compound  space group  case  theory  d_NN(Ti–Se) at q = +2 [Å]  magnitude of the Ti displacement from its lattice site for defect charge +2 [Å]  d_NN(Ti–Se) at q = +1 [Å]  magnitude of the Ti displacement from its lattice site for defect charge +1 [Å]  d_NN(Ti–Se) at q = 0 [Å]  magnitude of the Ti displacement from its lattice site for defect charge 0 [Å]
MgZnSe2  P-4m2, #115  point defect Ti_Mg, ordered alloy  DD-RSH-CAM  2.39  0.01  2.49  0.01  2.59  0.00